First-principles data

| formula | symmetry | system | functional | remark | calculated band gap [eV] | lab value |
|---|---|---|---|---|---|---|
| ZrSiO4 | I41/amd | - | LAK | - | 5.33 | band gap 6.5 eV (body-centred tetragonal, approximate) |
| silicon | P-62m | - | hybrid DFT (HSE06) | - | 0.00 | Si (phase not stated): band gap 1.12 eV (near room temperature) |
| HfSnSe2Te2 | Pm | - | HSE06+D3(BJ) | - | 0.00 | - |
| Ag2AuCoO4 | Pm | in the Na2AuCoO4 lattice | mBEEF | - | 0.94 | - |
| IrCo4 | R-3m | - | r2SCAN+rVV10 | - | 0.00 | - |
| ScRhPt2 | P4/mmm | - | revTPSS | - | 0.00 | - |
| YBiO2I2 | P4mm | (001) plane strained biaxially by +2% | HSE06+D3(BJ) | - | 2.63 | - |
| K4BeBi2 | R-3m | - | DFT-PBEsol | - | 0.59 | - |
| LiAlTe2 | P3m1 | - | r2SCAN+rVV10 | - | 0.97 | - |
| MnCo2Al | Fm-3m | +1.6% biaxial strain in the (001) plane, other dimensions held | r2SCAN-L | - | 0.00 | - |
| Al2ScPd2 | C2/m | on the lattice of Mg2ScPd2 | hybrid DFT (HSE06) | - | 0.00 | - |
| ordered AlP0.75As0.25 | P-4m2 | [100] axis strained uniaxially by -1.6% | DFT (r2SCAN) | - | 1.57 | - |
| ZnBiI | Cmcm | [001] axis strained uniaxially by -1.6% | r2SCAN+D3(BJ)-ATM | - | 0.32 | - |
| Te2Se | R3m | at a pressure of 0.5 GPa | rev-vdW-DF2 | - | 0.32 | - |
| ordered KNaS0.5Se0.5 | P4mm | - | hybrid DFT (HSE06) | - | 3.21 | - |
| ordered CdSe0.5Te0.5 | P-4m2 | - | r2SCAN+D3(BJ)-ATM | - | 0.95 | - |
| tetragonal copper(I) sulfide | - | - | r2SCAN50 | - | 4.41 | Cu2S (chalcocite, orthorhombic): band gap 1.2 eV (direct) |
| RbMgAgTe2 | I-4m2 | - | hybrid DFT (HSE06) | - | 2.30 | - |
| Mo2Ge | P-31m | - | hybrid DFT (HSE06) | doubtful: it relaxed to a cell whose proportions differ from the given one's by over 8% | 0.00 | - |
| BaRhCu2 | R3m | - | HSE12s+SOC | - | 0.00 | - |
| MgGa2SiN4 | I-42m | - | r2SCANh | - | 4.07 | - |
| Mo2Ru2CN | Pm | - | hybrid DFT (HSE06) | - | 0.00 | - |
| aluminum vanadate | P2/c | - | hybrid DFT (HSE06) | - | 2.92 | - |
| PbTi2O5 | Pmmn | in the CaTi2O5 lattice | evGW@r2SCAN | - | 5.02 | - |
| Mg3Pt2Au | P4/mmm | - | hybrid DFT (HSE06) | - | 0.00 | - |
| La2Hf2O7 | C2/m | - | hybrid DFT (HSE06) | - | 5.66 | La2Hf2O7 (amorphous): optical gap 5.18 eV (film, indirect, as-grown, transmittance Tauc plot) |
| RbBrF2 | R-3m | (0001) plane strained biaxially by -1.5% | hybrid DFT (HSE06) | - | 4.56 | - |
| SrHgIn2Ge | I4mm | - | MS2 | - | 0.00 | - |
| ZrRuAl2 | Cmcm | - | MS2 | - | 0.00 | - |
| rocksalt titanium nitride | Fm-3m | [001], [110] shear strain component = +3.6% | DFT (LDA) | - | 0.00 | unstrained TiN (rock-salt (B1), Fm-3m): band gap 0 eV (a metal, no gap) |
| rocksalt indium nitride | - | [110] axis strained uniaxially by -3% | MS-B86bl | - | 0.00 | unstrained InN (phase not stated): band gap 0.7 eV (typical value) |
| Ba3SSe2 | Immm | - | hybrid DFT (HSE06) | - | 2.91 | - |